compound; symmetry; case; theory; result
BaSrPb4Te6; C2/m; -3.6% uniaxial strain along [010]; r2SCAN; "lattice constant a 8.233 Å; b-axis length 13.64 Å; c lattice constant 8.214 Å; crystal density 6.895 g/cc; nearest-neighbor distance averaged over all atoms 3.236 Å; min. Pb–1NN distance 3.195 Å"
tetragonal PtPdNi2Si2; No. 99; -; r2SCAN; "lattice constant a 3.542 Å; c lattice constant 6.022 Å; crystal density 10.44 g/cc; nearest-neighbor distance averaged over all atoms 2.319 Å"
monoclinic RaN2; No. 15; -; r2SCAN; "lattice constant a 7.338 Å; b-axis length 4.535 Å; c lattice constant 7.535 Å; crystal density 6.970 g/cc; nearest-neighbor distance averaged over all atoms 1.728 Å; lattice angle β of the conventional cell 105.1 deg"
cubic TaNiGa; No. 216; -; HSE06; "lattice constant a 5.696 Å; crystal density 11.12 g/cc; nearest-neighbor distance averaged over all atoms 2.466 Å; average distance between Ta and its 4 nearest neighbours 2.466 Å"